Simulation summary

When a bilayer of H-MoSTe (S-Mo-Te from the bottom) midway between AbA BaB and AbA CbC stacking (stacking listed bottom to top, anions in uppercase) is calculated with optB86b-vdW (remark: not checked against measurements; rough, as the gap is nearly or fully closed; sensitive to the choice of valence shells), the energy relative to AbA BaB stacking is 26.84 meV per unit cell and the interlayer spacing between the facing atomic planes is 3.356 Å. When a bilayer of H-WSTe (S-W-Te from the bottom) in AbA CbC stacking (stacking listed bottom to top, anions in uppercase) is calculated with HSE06-D3(BJ) on r2SCAN+rVV10 geometries (remark: not checked against measurements; sensitive to the layer spacing, which this method didn't relax), the energy relative to AbA BaB stacking is 41.45 meV per unit cell.